| Compound | Space group | Functional | G [GPa] | Modulus of elasticity [GPa] |
|---|---|---|---|---|
| SrGa12O19 | P63mc | r2SCAN | 83 | 217 |